## MgYAu2 (P4/mmm)
DFT (r2SCAN) results
DOS within ~0.4 eV of E_F: 0.462 states/eV per atom

## SrCaZnTe3 (Cmcm)
DFT (r2SCAN) results
average electron effective mass: 0.36 m₀

## VW2MoSi8 (P4/mmm)
PBEsol+DMFT results
largest paramagnetic-state d-shell local moment at long times: 0.193 μB
largest instantaneous d-shell magnetic moment: 1.811 μB
quasi-particle mass in units of the bare band mass: 1.116

## RuNiCuGa (F-43m)
vdW-DF2 results
min. optical phonon freq. at Γ (imag. as negative): 144.9 1/cm